## Au2RuTe3 (P63/mmc)
r²SCAN+rVV10 results
net magnetic moment μ: 0.0 μ_B/atom

## Ga3N5Sc2 (#6)
r²SCAN results
net magnetic moment μ: 0.0 μ_B/atom

## BaCo2N3Nb (#115)
r²SCAN results
net magnetic moment μ: 0.0 μ_B/atom

## Ag2MoPtTe6 (#174)
r²SCAN+rVV10 results
net magnetic moment μ: 0.0 μ_B/atom

## BeMo2O4 (Ima2)
r²SCAN+U results
net magnetic moment μ: 0.0 μ_B/atom

## O4PtSi (#74)
r²SCAN results
net magnetic moment μ: 0.0 μ_B/atom

## MgAl2O4 (P21)
r²SCAN results
net magnetic moment μ: 0.0 μ_B/atom

## S4Zn2Zr (#8)
r²SCAN+rVV10 results
net magnetic moment μ: 0.0 μ_B/atom

## Mn2C (Pnnm)
r²SCAN results
net magnetic moment μ: 1.8 μ_B/atom

## CoCuFeS4Zn (#82)
r²SCAN+rVV10 results
net magnetic moment μ: 0.2 μ_B/atom

## SrAgAl (Pmmn)
r²SCAN results
net magnetic moment μ: 0.0 μ_B/atom

## Hf3Ni2Si3 (#63)
r²SCAN results
net magnetic moment μ: 0.0 μ_B/atom

## SrCaZrTe4 (P2/m)
r²SCAN results
net magnetic moment μ: 0.0 μ_B/atom

## DyNiO4Pt (#5)
r²SCAN+U results
remark: 4f moments left out
net magnetic moment μ: 0.0 μ_B/atom

## AlInS2 (#156)
optB86b-vdW results
net magnetic moment μ: 0.0 μ_B/atom

## Co2Sb2Se5 (#31)
r²SCAN+rVV10 results
remark: the magnetic order is undecided
net magnetic moment μ: 0.1 μ_B/atom

## CaO3V (#14)
r²SCAN+U results
net magnetic moment μ: 0.2 μ_B/atom

## Cu4O3Zn (#14)
r²SCAN results
net magnetic moment μ: 0.0 μ_B/atom

## CdMn4O5 (#82)
r²SCAN+U results
net magnetic moment μ: 0.0 μ_B/atom

## BIr2Mn (#160)
r²SCAN results
net magnetic moment μ: 0.0 μ_B/atom

## Cu2GeS6Sb2 (#8)
optB86b-vdW results
net magnetic moment μ: 0.0 μ_B/atom

## Y5B (Cmcm)
r²SCAN results
remark: the magnetic order is undecided
net magnetic moment μ: 0.5 μ_B/atom

## Bi3InSe6 (P3m1)
r²SCAN+rVV10 results
net magnetic moment μ: 0.0 μ_B/atom

## Bi3Ni3Ti2 (#43)
r²SCAN+rVV10 results
net magnetic moment μ: 0.0 μ_B/atom